According to HSE12, Na$_4$ZnP$_2$ (R-3m) has a theoretical bandgap energy of 1.82 eV.

At the vdW-DF-cx level, CuZnO$_2$ (P3m1) (under uniaxial strain of +2% in the [1-100] direction, other dimensions fixed) shows a theoretical bandgap energy of 0.00 eV.

At the DFT-HSE06 level, Pb$_2$SnZnSe$_4$ (Pm) shows a theoretical bandgap energy of 1.72 eV.

At the DFT (LDA) level, VZr$_5$C$_6$ (C2/m) shows a theoretical bandgap energy of 0.00 eV.